Calculated properties

Q: What does r²SCAN+rVV10 give for SrPd3Bi3 (P63/m)?
A: The average Bader charge of Sr is 1.40 e, the average Bader charge of Pd is -0.65 e and the average Bader charge of Bi is 0.18 e.